| Crystal | Functional | First-neighbor distance r(Ti–O) [Å] | First-neighbor distance r(Yb–O) [Å] |
|---|---|---|---|
| pyrochlore Yb$_{2}$Ti$_{2}$O$_{7}$ | r2SCAN | 1.95 | 2.17 |